First-principles data

compound, space group, case, method, remark, result, measured
V3Co4NiSi4, Pm, -1.6% biaxial strain in the (001) plane, GGA-PBE, -, calculated band gap 0.00 eV, -
SiS2, #205, -, HSEsol, -, calculated band gap 0.00 eV, -
lonsdaleite (C), -, -4.5% (10-10) biaxial strain, GW (G0W0@LDA), -, calculated band gap 4.34 eV, "unstrained C (diamond, Fd-3m): band gap = 5.33 eV"
Pb3STe2, #139, +1.6% (001) biaxial strain, r²SCAN, -, electron effective mass 0.21 m_e, -
CoRhAl2, #123, at the lattice parameters of CoNiAl2, GGA-PBE, -, magnetic moment 0.06 μB/atom, -
Fe3AlB, #221, at the lattice parameters of Ti3AlB, GGA-PBE, -, density of states within about 0.2 eV of the Fermi level 1.393 states/eV per atom; spin polarisation near the Fermi level -74.67 %; largest spin moment on one atom 2.497 μB, -
Cd3Se2Te, #36, +2% (010) biaxial strain, GGA-PBEsol, -, volume 30.8 Å³/atom, -
CuAu-ordered GaP0.5As0.5, -, -, GGA-PBEsol, without LO-TO splitting, highest zone-center phonon 344 cm-1, -
La3TiAl2O9, P4/mmm, -, SevenNet-l3i5 (machine-learned potential), -, formation energy -3.26 eV/atom, -
V4NbN5, #166, -, GGA-PBEsol, -, density 6.859 g/cm³; mean distance to the nearest neighbour 2.057 Å; lattice constant a 2.920 Å; lattice constant c 36.06 Å; mean distance from the V site to its 6 nearest neighbours 2.046 Å, -
ordered Ge0.625Si0.375, #156, -, GGA-PBEsol, without LO-TO splitting, highest zone-center phonon 472 cm-1, -
FeSe, -, "ultrathin sheet, uniaxial Δa/a0 = +2% at fixed transverse dimensions, with a the shortest lattice vector", LDA, doubtful, lowest optical phonon at the zone centre (negative if imaginary) 139.7 cm⁻¹, -
SnZnTe2, #8, -, GGA-PBE, -, lowest optical phonon at the zone centre (negative if imaginary) 59.14 cm⁻¹, -
MgZn5O6, #8, uniaxial strain ∥ [001]: +1.2%, GGA-PBE, -, electron effective mass 0.18 m_e, -
PdWS3Se, P3m1, at 3 GPa, rev-vdW-DF2, -, lattice constant a 3.348 Å; lattice constant c 11.11 Å; density 7.166 g/cm³; mean distance to the nearest neighbour 2.422 Å, -
Al2NP, P3m1, -, PBE+D3, doubtful: it includes the strain energy of another functional's geometry, formation energy -0.52 eV/atom, -